Simulation summary

LuTlPI (R3m); PET-OMat-S+D3(BJ) (machine-learned potential) (remark: without LO-TO splitting); top optical phonon 262 cm-1